First-principles data

## amorphous Al2O3 with 7.2 OH per nm², reaction O-H* + InMe3 → O-InMe2* + CH4 (InMe3 = trimethylindium) at a full inhibitor layer of (dimethylamino)trimethylsilane (bound by SiMe3(NMe2) + H* → SiC3H9* + C2H7N; 2.7 per nm²), less one molecule per cell,, 1.11 nm² cell
r2SCAN+rVV10 results
remark: one patch of a glass that a learned potential made; the slab has a lower form
QTAIM charge of the reacting H atom at the transition state: 0.47 e
QTAIM charge of the reacting In atom at the transition state: 1.40 e
QTAIM charge of the reacting C atom at the transition state: -0.49 e

## bare Co(0001), reaction C4H10O3P* + H2O → BuPO3H2 + OH* at a full inhibitor layer of butylphosphonic acid (bound by BuPO3H2 → PC4H10O3* + ½ H2; 5.4 per nm²), 1.47 nm² cell
r2SCAN+rVV10 results
remark: a structure isn't fully relaxed
QTAIM charge of the reacting H atom at the transition state: 0.65 e